Crystal, Case, Functional, Smallest Ce–O_carboxyl WBI, Highest Ce–O(carboxyl) Wiberg bond order, Smallest Wiberg bond order among the Ce–OH2 bonds, max. WBI(Ce–OH2)
[Ce(C3H2O4)2(H2O)4](aq), "square antiprismatic, singlet, ligand bound by 4 carboxyl O; ligand, in any protonation state: malonate", ωB97M-V/SMD//B3LYP-D4 with no outer waters, 0.72, 0.73, 0.32, 0.35